{"formula": "ordered Hf0.5Zr0.5O2", "sg": "Pc", "case": "nearest-neighbor La_{Zr}–La_{Hf} pair, ordered alloy, lowest-energy configuration for each charge state", "xc": "r²SCAN", "remark": "not checked against measurements", "lowest principal elastic dipole moment at charge 0 (positive sign: defect expands the lattice) [eV]": 30.3, "intermediate eigenvalue of the elastic dipole tensor in charge state 0 (positive for lattice expansion) [eV]": 40.2, "highest principal component of the elastic dipole tensor, P_max (charge state 0, positive for expansion of the host) [eV]": 47.2}
{"formula": "non-crystalline In–Ga–Zn oxide with [In]:[Ga]:[Zn] = 2:3:1", "case": "metal atom (of those within 4 Å) whose 1s level changes most at interstitial H (charge +1)", "xc": "LAK ΔSCF on r2SCAN geometries", "remark": "not checked against measurements; a learned potential made the glass; some sites aren't minima in HSE06; some sites include a lasting rearrangement of the glass", "site-to-site variation (1σ) in the In 3d core-level shift across the 12 sites where the atom in question is In [eV]": 0.21}
{"formula": "InGaZnO4", "sg": "P2/m", "case": "Ga on Zn's site next to a vacancy of In, with its cations ordered, on the In site with 6 O neighbours at a mean 2.19 Å, net spin 2 μB at charge +2 and 1 μB at charge +1", "xc": "HISS", "remark": "the same atoms are lower as another defect; such values missed their lab check", "vertical emission energy for radiative electron capture at charge state +2 [eV]": 1.50, "vertical valence-band-to-defect transition energy, initial charge +2 [eV]": 2.54}
{"formula": "Si2H6 decomposition (Si2H6* → 2 SiH3*) on Co/Si-terminated CoSi(100) predosed with 3.4 CO per nm²", "case": "A = 1.17 nm²", "xc": "harmonic transition-state theory on optB88-vdW//rev-vdW-DF2", "remark": "the same calculation in rev-vdW-DF2 missed its lab check on clean surfaces' barriers; it may split as it lands", "log10 of the rate constant of the forward reaction in s⁻¹ at 200 °C": 6.2, "log10 of the rate constant of the forward reaction in s⁻¹ at 300 °C": 7.3, "log10 of the rate constant of the forward reaction in s⁻¹ at 400 °C": 8.0}